Computed values

Crystal, Space group, System, Method, Remark, Calculated smallest direct gap [eV]
InGaS2, P21/m, "(100) surface, 12.7 Å film", TASK, -, 2.198
tetragonal AuC2Cs(110) slab, No. 123, 6.7 Å thick film, HSEsol, -, 2.978
rhombohedral CdMg2Te4Zn(11-20) slab, No. 160, 9.0 Å thick film, optB88-vdW, -, 2.123
tetragonal thallium gallium selenide(100) slab, No. 140, 8.0 Å thick film, GW (G₀W₀@PBE), -, 2.116
Sc3GeN, P4/mbm, "(101) surface, 3.5 Å film", GGA-PBEsol, doubtful: the gap is so narrow that the bands may be crossed or inverted, 0.079
RbSrSb, P4/nmm, "(101) surface, 9.3 Å film", TM, -, 1.130
orthorhombic Al2BP3(100) slab, No. 44, 5.4 Å thick film, r2SCAN+D3(BJ), -, 0.638
monoclinic Mg6SSe5, No. 12, -, SCAN, -, 2.623
CaLaCuTe3, P21/m, "(010) surface, 8.6 Å film", DFT-LDA, -, 1.239
tetragonal BeCdSe2(110) slab, No. 122, 6.0 Å thick film, HSE, -, 3.189
monoclinic CdMgTe2(010) slab, No. 8, 11.4 Å thick film, HSE03, -, 2.478
tetragonal rubidium calcium trichloride, No. 140, -, r2SCAN-L, -, 5.674
CsAu2P, Cmcm, "(010) surface, 14.4 Å film", r²SCAN, -, 1.265
rhombohedral BaP2Zr(11-20) slab, No. 166, 7.8 Å thick film, HSE, -, 0.889
monoclinic aluminium thiophosphate, No. 12, "freestanding sheet, 1-layer slab", BLYP+D3, -, 2.409
cubic CoGeMnTi, No. 216, -, HSE, -, 1.506
trigonal CsSb2TlZn2(11-20) slab, No. 164, 11.3 Å thick film, vdW-DF3-opt1, -, 0.521
AsBa2MgSb, -, "slab cut parallel to the (100) plane, with a thickness of about 10 Å, orientation given in the ordered crystal's own axes", r²SCAN, -, 1.006
monoclinic AuCuS3Se(001) slab, No. 11, 7.6 Å thick film, HSE, -, 1.858
orthorhombic Cd3PbSe2Te2(010) slab, No. 38, 15.1 Å thick film, HSE, -, 2.236
HgZnTe2, I-42d, "(110) surface, 8.9 Å film", r²SCAN, -, 1.473
rhombohedral Br6SnZr(11-20) slab, No. 148, 17.1 Å thick film, HISS, -, 2.823
tetragonal InLi2SbSe4(100) slab, No. 119, 8.4 Å thick film, HSE, -, 0.421
monoclinic BiNSr2Zn, No. 11, -, HSE, -, 0.625